Computed values

| crystal | space group | system | method | remark | result |
|---|---|---|---|---|---|
| InGaZnO4 | P2/m, no. 10 | V_{In} center, Ga and Zn ordered in rows, charge -2, spin 1/2, on the In site with 6 O at a mean 2.19 Å, about Cs symmetry, nucleus: In with 6 O at 2.13 to 2.23 Å, 5.07 Å from the atom with the most spin, mean of 2 alike | PBEsol on HSE06 geometries | the sign means little, as η is near 1 | NQCC of ¹¹⁵In 146 MHz |
| dicobalt hexacarbonyl tert-butylacetylene adsorbed on bare monoclinic HfO2(-111) | - | coverage 0.76 per nm², intact | RPBE-D3//r2SCAN+rVV10 | not checked against measurements; at best metastable, as a reacted form is lower in r2SCAN+rVV10 | adsorption energy E_ads (negative = exothermic) -0.87 eV |
| dehydrated amorphous SiO2 with 1.4 free OH groups per nm² and strained, exposed Si atoms | - | reaction Ge2H6 → GeH2(GeH3)* + H* (opening one of the surface's Si-O bonds), 1.45 nm² cell, gas at 10 Pa | transition-state theory on rev-vdW-DF2//r2SCAN+rVV10 | this method missed its lab check on sticking probabilities; one patch of a glass that a learned potential made; the slab has a lower form | Arrhenius parameter Ea for the rate constant from the adsorbed state at 250 °C 0.60 eV; lg(k/s⁻¹) for the reaction starting from the adsorbed state, 250 °C 5.4; log10 of the backward rate constant (s⁻¹) at 250 °C 2.1; log10 of the gross forward rate per site in s⁻¹ at 250 °C, not corrected for the reverse reaction -2.8 |
| freestanding 6-cation-layer (100) slab cleaved from bulk C2/m β-Ga2O3 | - | indexed on a 12.2 × 3.0 × 5.8 Å cell, 2×1 cell, with 1 × (O replaced by 2 Cl) on each face per 35 Å² cell | r2SCAN+rVV10 | not checked against measurements | layer-averaged bond length for cation layer 1 (layer 1 outermost, both faces averaged) 1.938 angstrom; layer-averaged bond length for cation layer 2 (layer 1 outermost, both faces averaged) 1.931 angstrom; layer-averaged bond length for cation layer 3 (layer 1 outermost, both faces averaged) 1.930 angstrom |
| single-atom Ti adsorbate on free-standing puckered SnS monolayer | - | - | HSE | the same atoms are lower as another defect; one charge is never the lowest in HSE06 (negative U); such values missed their lab check | (+1/0) thermodynamic transition level above the valence band edge 1.26 eV; donor ionization energy (+1/0) 0.97 eV; (+1/0) transition level referenced to vacuum -3.95 eV; acceptor ionization energy (0/-1) 1.26 eV; (0/-1) thermodynamic transition level below the conduction band edge 0.97 eV; (0/-1) transition level referenced to vacuum -3.95 eV |
| reaction Ru(cod)(CO)3(g) + 2 HCHO(g) → Ru(s) + 4 C2H2(g) + 5 CO(g) + 4 H2(g) | - | cod: 1,5-cyclooctadiene | CCSD(T) with measured sublimation enthalpies | - | ΔHr at 298 K 9.98 eV |
| elementary step Rh(CH2CHCH2)(CH2CHCH)* → Rh(CH2CHCH2)* + CH2CHCH* on RhAl(110) with mixed Al/Rh termination | - | - | rev-vdW-DF2 | this method puts whole depositions too far uphill | reaction energy for separately adsorbed reactants and products 1.11 eV |
| the reaction CH3C(O)CHCCH* → CH3CCHCCH* + O* on Mo(321) | - | - | harmonic transition-state theory on r2SCAN+rVV10//rev-vdW-DF2 | the same calculation in rev-vdW-DF2 missed its lab check on barriers | log₁₀ of the forward rate constant kf (s⁻¹) at 200 °C 10.4; log₁₀ of the forward rate constant kf (s⁻¹) at 300 °C 10.8; log₁₀ of the forward rate constant kf (s⁻¹) at 400 °C 11.1; log10 of the reverse rate coefficient in s⁻¹ per surface site at 300 °C, for unit coverages of the reacting species -3.6 |
| hydroxylated monoclinic ZrO2(-111), with 4.5 bridging OH per nm² | - | reaction [C4H11O3P]* + Ru(tmm)(CO)3 → [C4H11O3P]Ru(tmm)(CO)2* + CO (Ru(tmm)(CO)3 = tricarbonyl(trimethylenemethane)ruthenium) at a full inhibitor layer of butylphosphonic acid (bound by BuPO3H2 + OH* → PC4H10O3* + H2O; 4.5 per nm²), less one molecule per cell,, 1.33 nm² cell, gas at 10 Pa | transition-state theory on rev-vdW-DF2//r2SCAN+rVV10 | not checked against measurements; from a constrained structure, not a true saddle; the reference layer relaxed to a lower form; with estimated vibrations | Arrhenius parameter Ea for the rate constant from the adsorbed state at 250 °C 2.41 eV; lg(k/s⁻¹) for the reaction starting from the adsorbed state, 250 °C -10.0; log10 of the backward rate constant (s⁻¹) at 250 °C 7.1; lg of the reactive collision probability at the surface at 250 °C -24.2 |
| (100) HfF4 | - | reaction Hf* + F* + HI(g) → HfI* + HF(g) at a top Hf atom (originally bonded to 6 F), 1.52 nm² cell | rev-vdW-DF2//r2SCAN+rVV10 | not checked against measurements | reaction energy of ligand uptake 0.42 eV |
| diamond cubic Si | Fd-3m, no. 227 | Ge_{Si}–O_{i} center, charge 0, C1 but nearly Cs symmetry, local vibrational mode: the highest of 2, an asymmetric Si-O-Si stretch | PBEsol at r2SCAN's lattice | - | harmonic vibrational frequency (64-site supercell, single k-point) 1070 cm^-1 |